DFT results

Calculations on CdGePBi [I2$_1$2$_1$2$_1$] with AM05 yield a heat of formation of 0.1 eV atom⁻¹. Calculations on Ir$_2$Ag$_5$ [C2/m] with hybrid DFT (HSE06) yield a heat of formation of 0.4 eV atom⁻¹. With DFT (r2SCAN), we obtain for NbTi$_3$Ge$_2$ [I4mm] a heat of formation of -0.6 eV atom⁻¹. With DFT (r2SCAN), we obtain for Ta$_4$W$_4$TiRu [P$\bar{1}$] a heat of formation of -0.1 eV atom⁻¹.